First-principles data

Compound  Space group  System  Method  Result
Cu2MoBr6  R-3  +2.4% (0001) biaxial strain, out-of-plane dimension fixed  r2SCAN+D3(BJ)  mean nearest-neighbour distance 2.380 angstrom; distance from molybdenum to the closest atom in its first coordination shell 2.578 angstrom; longest center-to-vertex distance in the Mo coordination polyhedron 2.578 angstrom
Rb2PbCl6  P-3m1  constrained to the Cs2PbCl6 lattice  HSE06  mean nearest-neighbour distance 2.754 angstrom; mean bond length between the Rb site and its 12 nearest neighbours 3.809 angstrom
KAlSi  P-6m2  constrained to the KGaSi lattice  r2SCAN  mean nearest-neighbour distance 2.805 angstrom; mean bond length between the Al site and its 3 nearest neighbours 2.394 angstrom
MoNi2  Fd-3m  on the lattice of NbNi2  r2SCAN  mean nearest-neighbour distance 2.517 angstrom; mean bond length between the Mo site and its 16 nearest neighbours 2.822 angstrom
Cs2AgBiCl6 double perovskite  Fm-3m  -2.4% biaxial strain in the (001) plane, other dimensions held  r2SCAN  mean nearest-neighbour distance 2.856 angstrom; distance from cesium to the closest atom in its first coordination shell 3.732 angstrom; longest center-to-vertex distance in the Cs coordination polyhedron 3.778 angstrom
ordered Zr0.25Ti0.75Si  Cm  under uniaxial strain of +2% in the [100] direction, other dimensions fixed  r2SCAN  mean nearest-neighbour distance 2.503 angstrom; distance from zirconium to the closest atom in its first coordination shell 2.627 angstrom; longest center-to-vertex distance in the Zr coordination polyhedron 2.892 angstrom
ordered Zr0.5Hf0.5N  R-3m  constrained to the YHfN2 lattice  r2SCAN  mean nearest-neighbour distance 2.320 angstrom; mean bond length between the Zr site and its 6 nearest neighbours 2.395 angstrom
YRh2Sn  I4/mmm  shear strain of +4.5% between the [110] and [001] directions  r2SCAN  mean nearest-neighbour distance 2.819 angstrom; distance from tin to the closest atom in its first coordination shell 2.815 angstrom; longest center-to-vertex distance in the Sn coordination polyhedron 3.564 angstrom
ordered ZnS0.5Se0.5  P3m1  under uniaxial strain of +2.25% in the [0001] direction, other dimensions fixed  r2SCAN  mean nearest-neighbour distance 2.386 angstrom; distance from sulfur to the closest atom in its first coordination shell 2.362 angstrom; longest center-to-vertex distance in the S coordination polyhedron 2.380 angstrom
chalcopyrite CdGeP2  I-42d  under uniaxial strain of -1.5% in the [001] direction, other dimensions fixed  HSE06  mean nearest-neighbour distance 2.383 angstrom; distance from cadmium to the closest atom in its first coordination shell 2.556 angstrom; longest center-to-vertex distance in the Cd coordination polyhedron 2.556 angstrom
YPbO2Cl  I4mm  constrained to the LaPbO2Cl lattice  HSE06  mean nearest-neighbour distance 2.480 angstrom; mean bond length between the Y site and its 4 nearest neighbours 2.235 angstrom
Cr3N  P-6m2  constrained to the Co3N lattice  PBEsol  mean nearest-neighbour distance 2.069 angstrom; d_avg (Cr site to first-shell neighbours) 2.321 angstrom
Co7Al  Fm-3m  under uniaxial strain of +1.5% in the [001] direction, other dimensions fixed  r2SCAN  mean nearest-neighbour distance 2.505 angstrom; distance from aluminum to the closest atom in its first coordination shell 2.505 angstrom; longest center-to-vertex distance in the Al coordination polyhedron 2.524 angstrom
ordered ZnS0.2Te0.8  R3m  shear strain of +1.12% between the [11-20] and [0001] directions  HSE06  mean nearest-neighbour distance 2.561 angstrom; distance from zinc to the closest atom in its first coordination shell 2.348 angstrom; longest center-to-vertex distance in the Zn coordination polyhedron 2.656 angstrom
LiK2BiBr6  R-3  constrained to the LiK2BiCl6 lattice  PBEsol  mean nearest-neighbour distance 2.654 angstrom; mean bond length between the Br site and its 2 nearest neighbours 2.649 angstrom
TiW  Imma  constrained to the TiV lattice  r2SCAN  mean nearest-neighbour distance 2.641 angstrom; mean bond length between the W site and its 2 nearest neighbours 2.582 angstrom
zinc-blende CdS  F-43m  shear strain of +1.5% between the [110] and [001] directions  r2SCAN  mean nearest-neighbour distance 2.546 angstrom; distance from cadmium to the closest atom in its first coordination shell 2.546 angstrom; longest center-to-vertex distance in the Cd coordination polyhedron 2.550 angstrom
α-PbO2-type GeO2  Pbcn  +1.5% biaxial strain in the (001) plane, other dimensions held  r2SCAN  mean nearest-neighbour distance 1.881 angstrom; distance from oxygen to the closest atom in its first coordination shell 1.881 angstrom; longest center-to-vertex distance in the O coordination polyhedron 1.963 angstrom
ordered CuBr1.5Cl0.5  Pm  constrained to the Ag2Br3Cl lattice  rVV10  mean nearest-neighbour distance 2.481 angstrom; mean bond length between the Cu site and its 4 nearest neighbours 2.491 angstrom
LaSeCl  Pnma  constrained to the LaTeCl lattice  r2SCAN  mean nearest-neighbour distance 3.074 angstrom; mean bond length between the Se site and its 13 nearest neighbours 3.592 angstrom
NaScPb2O6  R3  +1% (10-10) biaxial strain, out-of-plane dimension fixed  r2SCAN  mean nearest-neighbour distance 2.143 angstrom; distance from lead to the closest atom in its first coordination shell 2.132 angstrom; longest center-to-vertex distance in the Pb coordination polyhedron 2.296 angstrom
In3Ga2AsBi4  Imm2  on the lattice of In3Ga2AsSb4  r2SCAN  mean nearest-neighbour distance 2.697 angstrom; mean bond length between the Bi site and its 4 nearest neighbours 2.754 angstrom
RbAu3Si  R3m  +1.5% (11-20) biaxial strain, out-of-plane dimension fixed  HSE06  mean nearest-neighbour distance 2.660 angstrom; distance from silicon to the closest atom in its first coordination shell 2.461 angstrom; longest center-to-vertex distance in the Si coordination polyhedron 2.667 angstrom
CdSnGeZnO4  Pm  +3% shear strain between [010] and [001]  r2SCAN  mean nearest-neighbour distance 2.000 angstrom; distance from germanium to the closest atom in its first coordination shell 1.934 angstrom; longest center-to-vertex distance in the Ge coordination polyhedron 2.570 angstrom